First-principles data

## Ca2Rh2CuSi3 (Amm2)
r²SCAN results
elastic constant (C44): 56.3 GPa
elastic constant (C55): 58.8 GPa
elastic constant (C66): 84.0 GPa

## Sc2MgGa (No. 123)
r²SCAN results
remark: metallic, and in good metals electrons carry most of the heat
electronic thermal conductivity by Wiedemann Franz at 300 K (PBEsol): 23 W/(m K)
bulk over shear modulus: 1.69
longitudinal sound speed: 5.63 km/s
transverse sound speed: 3.23 km/s
mean sound speed: 3.59 km/s
Debye temperature: 390 K
minimum lattice thermal conductivity: 0.89 W/(m K)

## C15H13N5O2 (Pc)
HSE results
calculated least direct gap: 3.79 eV
calculated band gap with spin-orbit coupling: 3.51 eV

## Nb4Mo2Al3C3 (No. 15)
r²SCAN results
electrons per atom (filled shells, Nb 4d): 4.1
band centre from the Fermi level (filled shells, Nb 4d): -3.32 eV
electrons per atom (filled shells, Mo 4d): 5.2
band centre from the Fermi level (filled shells, Mo 4d): -3.29 eV
electrons per atom (filled shells, Al 3p): 2.1
band centre from the Fermi level (filled shells, Al 3p): -3.27 eV

## Mg3Cu8Ge (R3m)
r²SCAN results
bulk modulus: 110 GPa

## Ba2CuZn2P3 (No. 194)
r²SCAN results
hole mass (in the ab plane): 0.30 m_e
hole mass (along c): 4.8 m_e

## Bi2FeF8 (No. 12)
r2SCAN+U shifted to the HSE06 gap results
refractive index at 589 nm (at 15° from c): 1.76
refractive index at 589 nm (along b): 1.77
refractive index at 589 nm (at 34° from a): 1.78

## RbCrV2O7 (No. 13)
r2SCAN+U results
field gradient Vzz (Rb): 3.78 ×10²¹ V/m²
field gradient's asymmetry (Rb): 0.74
quadrupole coupling size (Rb): 12.2 MHz
highest NQR line (Rb): 6.63 MHz
field gradient Vzz (Cr): -2.86 ×10²¹ V/m²
field gradient's asymmetry (Cr): 0.94

## Tl3Tm2YS6 (No. 12)
r2SCAN+rVV10 results
electron mass (normal to the ab plane): 0.66 m_e
electron mass (along b): 1.1 m_e
electron mass (along a): 1.1 m_e

## AmZn3P3 (No. 63)
r²SCAN results
states at the Fermi level: 0.39 per eV per atom

## KLiRhF5 (No. 15)
r2SCAN shifted to the HSE06 gap results
onset of direct absorption at 1 per μm: 4.02 eV
calculated onset above band gap: 0.48 eV
onset of direct absorption at 10 per μm: 4.07 eV
direct absorption at 589 nm: 0.00 per μm
efficiency of an ideal solar cell 0.5 μm thick by direct absorption: 0.2 %

## Sr2NiPt4Sn3 (P-4m2)
r²SCAN results
sizes of spin moments (with spin-orbit coupling, Ni): 0.81 μB